compound  case  functional  remark  C-13 A_iso for the atom with the most unpaired spin in the 0 charge state [MHz]
threefold-coordinated C atom with one dangling bond and three Si neighbours, near the interface between SiO2 and 4H-SiC(11-20)  0.9 Å into the 4H-SiC from interface 2  HSE  one site in one model; this method missed its lab check  104.9